gas-phase reaction Si(OCH3)3(CH2CH2CH3) + cyclo[NHSiH2NHSiH2] → Si(OCH3)2(CH2CH2CH3)(NHSiH2NHSiH2OCH3), second reactant: a molecular model of a silazane ring of two Si; surface modeled: silicon nitride by PW6B95-D3(BJ)//ωB97X-D3(BJ) (remark: not checked against measurements; a structure keeps a stray imaginary mode; a lower saddle may exist) -> transition-state enthalpy at 298 K (relative to the separated reactants, singlet path, step 1 of 2) 15.2 kJ/mol
Si(110) covered with hydrogen except at the reacting site, band of the bend of SiH bonded to three Si (the higher in wavenumber of 2 such; one mode per cell) beside the reacting site before the step SiH3CH3(g) → SiH2CH3* + H* (at two bonded surface atoms (bare Si and bare Si)), supercell cross-section 1.3 nm² by r2SCAN+rVV10 -> harmonic wavenumber 648 cm-1, harmonic wavenumber with D in place of H 484 cm-1
diamond-cubic Ge in Fd-3m, P on Ge's site next to S on Ge's site, at the measured lattice, charge +1, atom: Ge with 1 S at 2.37 Å and 3 Ge at 2.42 to 2.47 Å, 2.4 Å from the defect by HSE06 ΔSCF on r2SCAN geometries (remark: such values missed their lab check; one k-point can split like atoms by about 0.3 eV) -> core-level Ge 2p binding-energy shift (relative to the perfect crystal) 0.82 eV
wurtzite AlN in P63mc, Zr on Al's site next to a vacancy of N, charge 0, spin 1, about Cs symmetry, nucleus: Al with 4 N at 1.88 to 1.90 Å, 3.31 Å from the atom with the most spin, mean of 2 alike by HSE06 (remark: the isotropic part lacks core polarization) -> isotropic ²⁷Al hyperfine coupling a 4.86 MHz, axial ²⁷Al hyperfine coupling b (A∥ = a + 2b) 0.58 MHz
O vacancy with added H near the interface of monoclinic HfO2(001) on amorphous SiO2, 5.9 Å from interface 1, on the monoclinic HfO2 side by HSE06 (remark: one site in one model; its depth differs with its charge) -> net spin moment (charge state -1) 0.00 μB, length of the H atom's shortest bond, to Hf (charge state -1) 1.900 Å, intrinsic atomic orbital (IAO) charge of the H atom (charge state -1) -0.23 e
Ge4SeS3 in P-1, Rh on Ge's site, an ordered alloy, on the 2i site with 2 S + 1 Se neighbours at a mean 2.48 Å by r2SCAN+rVV10 with HSE06 band edges (remark: less sure for a partly filled d or f shell; a lower state may be missing; a charge may not be stable) -> transition level above valence band (-1/-2) 1.05 eV, transition level below conduction band (-1/-2) 0.56 eV
gas-phase conversion of Al(CH3)2(NH2) to Al(CH3)(NH2)2 via protonolysis by NH3 with release of CH4 by ωB97X-D3(BJ) -> reaction entropy at 298 K and 1 bar -5.4 J/(mol K), zero-point contribution to the reaction enthalpy 0.6 kJ/mol
V_Si near the Si2N2O/Si(001) interface, site with 4 bonded Si neighbours, 5.0 Å into Si from interface 2 by TASK (remark: one site in one model; one charge is only metastable; a nearby site is lower; a lower state of another sort isn't counted; its rebonding leaves an atom further out short of a bond; not converged with the cell's size; the same calculation in HSE06 missed its lab check) -> transition level above valence band of Si (+2/+1) -0.32 eV, transition level above valence band of Si (+1/0) -0.46 eV
splitting of the silicon model compound Si(OH)3-SiH2SiH3 at the Si-Si bond by the OH⁻ anion in water, associative attack at 1 molar etchant, with 3 more water molecules included explicitly by r2SCAN-D4/SMD//B3LYP-D4 (remark: this method missed its lab check) -> Gibbs energy barrier at 25 °C (largest rise from the reactants or any minimum reached first) 50.5 kJ/mol, log10 of the Eyring rate per bond in s⁻¹ (25 °C, 1 mol/L of etchant) 3.9
zinc blende gallium(III) arsenide in F-43m, Pd_Ga, N↑ − N↓ equivalent to 2 μB at q = -1 and 1 μB at q = -2 by HSE06 (remark: the spin is unsure; from an extrapolated curve; such barriers missed their lab check, and real ones can be far lower) -> classical capture barrier from the configuration-coordinate curves (electron capture at charge -1) 0.02 eV, classical capture barrier from the configuration-coordinate curves (hole capture at charge -2) 1.44 eV
hmds⁻-forming DEA pathway of gaseous HfCl3(hmds), e⁻ + HfCl3(hmds) → HfCl3 + hmds⁻, hmds: bis(trimethylsilyl)amido by B2GP-PLYP-D3(BJ)//ωB97X-D3(BJ) (remark: not checked against measurements) -> thermochemical threshold energy at 0 K 2.68 eV
amorphous Ga-Zn-O with Ga:Zn = 5:1, O atom (bonded to 3 Ga; 3.52 Å from the defect) at an O vacancy holding two H (charge 0; as two H on metals; the missing O was bonded to 3 Ga; nearest metals Ga at 1.7 Å, Ga at 1.9 Å, Ga at 2.1 Å, Zn at 2.9 Å and Ga at 3.0 Å) by LAK on r2SCAN geometries (remark: such values missed their lab check; a learned potential made the glass) -> quadrupole coupling C_Q of ¹⁷O 3.37 MHz
interstitial Ni in amorphous La2Hf2O7, q = +3 e, Fermi level in mid-gap, arithmetic mean over the global-minimum sites of the cells by r2SCAN+rVV10 on r2SCAN geometries (remark: not checked against measurements; a learned potential made the glass) -> solution energy (against bulk Ni) 2.40 eV, solution energy (against a free Ni atom) -2.45 eV
amorphous GeSe, one H2O molecule, at one cell's lowest site, centred 1.11 Å from the nearest atom of the undisturbed glass, closest contact O to Ge 2.00 Å by r2SCAN on r2SCAN+rVV10 geometries (remark: not checked against measurements; a learned potential made the glass) -> solution energy (from the free gas, negative if bound) -0.28 eV
freestanding (001)-oriented rutile TiO2 (P42/mnm) film 10 cation layers thick, 2×2 surface cell, 2 × (3 oxygen atoms replaced by 2 nitrogen atoms) on each face per 84 Å² cell by one-shot HSE06 on r2SCAN+rVV10 orbitals and geometries (remark: this method missed its lab check; the k-mesh can miss a band edge) -> ionisation energy (from the bulk band edge, face with the higher vacuum level) 7.00 eV, ionisation energy (from the bulk band edge, face with the lower vacuum level) 6.58 eV
β-gallia, Gd_Ga, 1 × 10²⁰ charge-neutral defects per cm³ on octahedral gallium sites, mean over crystal directions by PBEsol (partly with r2SCAN force constants) + T-matrix and Boltzmann transport (remark: the same calculation in r2SCAN missed its lab check) -> lattice thermal conductivity at 300 K (with only the defect's mass change) 15.2 W/(m K), lattice thermal conductivity at 300 K (with only the defect's force-constant change) 13.4 W/(m K)
single-layer NbOI2-type NbOClI with Cl up and I down, antipolar, alternating rows of cells oppositely polarized, at the polar structure's cell by r2SCAN (remark: not checked against measurements) -> energy relative to the polar form 0.1 meV per 8-atom cell
(110)-oriented aluminum with 6.7 × 10¹⁴ bromine atoms/cm² added to its bare surface, recoil ejection of Al from the surface, surface-normal outward recoil, Al with 7 Al-Al / 2 Al-Br bonds to the surface, 2.24 Å below the topmost atom, lateral cell 0.90 nm², 0 K by r2SCAN (remark: this method missed its lab check on differences between elements' cohesive energies) -> frozen-atom removal energy (to take neutral Al far away with every atom frozen) 4.15 eV
interstitial H in amorphous In-Mg oxide (In:Mg = 5:1), mean over O sites bonded to 4 In by r2SCAN (remark: a learned potential made the glass; not checked against measurements) -> energy relative to the average O site (charge +1) 0.12 eV
In-Ga-Zn oxide (amorphous, 2:1:3 metal atomic ratio), In atom (bonded to 6 O; 2.82 Å from the defect) at interstitial H (charge -1; as a hydroxyl; nearest metals Zn at 2.3 Å, In at 2.5 Å, Zn at 2.6 Å, In at 2.8 Å and In at 2.8 Å) by r2SCAN (remark: not checked against measurements; a learned potential made the glass; it may ionize in a larger cell; metals trap two of the electrons, and in HSE06 such forms are almost never as stable as charge +1; without the cell's charged background, about 0.2 eV higher per unit of positive charge; with the core hole its sign may differ) -> initial-state In 1s binding-energy shift (relative to its element's mean in the defect-free film) -0.65 eV, initial-state In 1s binding-energy shift (relative to the same atom without the defect) 0.10 eV
As-doped wurtzite Al0.67Sc0.33N (8.33% anion substitution), cell and ions relaxed to zero stress, single Al32Sc16N44As4 SQS cell by HSE06 -> static permittivity perpendicular to c (at fixed strain) 10.57, static permittivity along c (at fixed strain) 13.64
SiICH3 bound to the Si-terminated (210) face of HfSi (unit cell with b < c < a) by rev-vdW-DF2 -> shortest bond from adsorbate Si to surface Si 2.44 Å, shortest bond from adsorbate Si to surface Hf 2.60 Å, shortest bond from adsorbate I to surface Hf 2.92 Å, C-H bond length within the adsorbate 1.10 Å, C-Si bond length within the adsorbate 1.90 Å, Si-I bond length within the adsorbate 2.76 Å
rutile GeO2 in P42/mnm, Zn on Ge's site, charge -1, spin 1/2, about D2h symmetry, nucleus: Ge with 6 O at 1.87 to 1.92 Å, 3.42 Å from the atom with the most spin, mean of 4 alike by DD-PBE0 on HSE06 geometries -> quadrupole coupling eQVzz/h of ⁷³Ge 13.5 MHz, net spin on the atom (in its Voronoi cell) -0.001 electrons
regular O atom near the interface of SiO2 on Si0.75Ge0.25(001) strained to Si, 0.5 Å into the amorphous SiO2 from interface 2, total charge +1, reaction: H in a bond of the channel → H on the interface's O by HISS + transition-state theory with a kT/h prefactor (remark: one path at one site in one model; an end point may not be fully relaxed; more than one step, with one saddle converged; not checked against measurements) -> log10 of the zero-point-corrected reverse rate per second (at 125 °C) -1.4, log10 of the zero-point-corrected reverse rate per second (at 400 °C) 4.7